DFT results

We ran r²SCAN on AlMnRuZr (F4̄3m) and found that its total magnetic moment per atom is 0.87 Bohr magnetons per atom.